Simulation summary

formula & space group & method & remark & ΔEf [eV/atom] \\
\hline
tetragonal MoZrN & P4/nmm, no. 129 & MACE-MPA-0 (machine-learned potential) & - & -1.1 \\
hexagonal CoMoP & P-62m, no. 189 & PBEsol & - & -0.7 \\
tetragonal CuRu₂NbTa₂ & P4mm, no. 99 & PET-OMat-S (machine-learned potential) & doubtful: it relaxed to a cell whose proportions differ from the given one's by over 8% & -0.1 \\
stannite Cu2HgGeTe4 & I-42m & HSE06 & - & -0.2 \\
trigonal Cu₂Pt₃ & P-3m1, no. 164 & LAK & doubtful: it includes the strain energy of another functional's geometry & -0.2 \\
TaTiRu3 & Cmcm & MS-PBEl & - & -0.4 \\
Ge2SnS2Se4 & P3m1 & HSE06+D3(BJ) & - & -0.3 \\
monoclinic Ir₆ZrHf₂Sc₃ & C2/m, no. 12 & HSE06 & - & -1.1 \\